DFT results

Formula & Symmetry & Theory & Remark & Result \\
\hline
tetragonal Sr$_{2}$RuN$_{2}$ & I4/mmm & r2SCAN & - & lowest optical phonon at the zone centre (negative if imaginary) 106.4 cm⁻¹ \\
cubic Ti$_{3}$Rh & Fm$\bar{3}$m & HSE06 & not the ground state; without LO-TO splitting & highest zone-center phonon frequency 250 cm-1 \\
CsGaSbH & P3m1 & r2SCAN & - & formation energy -0.43 eV/atom \\
rhombohedral MgBi$_{2}$HfO$_{6}$ & R3 & HSE06 & - & calculated band gap 4.38 eV \\
tetragonal ScZrIr$_{2}$ & P4/mmm & HSE06 & - & bulk modulus 182 GPa \\
cubic TiPdPb & F$\bar{4}$3m & r2SCAN & - & calculated band gap 0.44 eV \\
TaVCu6Zn4 & I4/mmm & HSE06 & - & formation energy -0.02 eV/atom \\
trigonal Sn$_{3}$Bi$_{2}$Se$_{6}$ & P$\bar{3}$1m & HSEsol+SOC & - & volume 28.4 Å³/atom \\